Calculated properties

HSE06 on r2SCAN geometries run on amorphous InGaZnO4 quenched at 270 K/ps, In atom (neighbours O at 2.06, 2.10, 2.15, 2.19 and 2.21 Å; nearest metal Ga at 2.99 Å; 2.48 Å from the defect) at an O vacancy (charge +1; the missing O was bonded to 1 In, 1 Ga and 1 Zn; nearest metals Zn at 1.7 Å, Ga at 2.1 Å, In at 2.5 Å, Ga at 3.2 Å and Ga at 3.5 Å) (remark: not checked against measurements; a learned potential made the glass; this method's Ga and In couplings were 30 to 70% too small in two measured radicals; the isotropic part lacks core polarization; this form is never the stable one in HSE06) finished: isotropic ¹¹⁵In hyperfine coupling = 81.0 MHz, principal ¹¹⁵In hyperfine value (smallest in size) = 69.0 MHz, principal ¹¹⁵In hyperfine value (middle in size) = 69.0 MHz, principal ¹¹⁵In hyperfine value (largest in size) = 105 MHz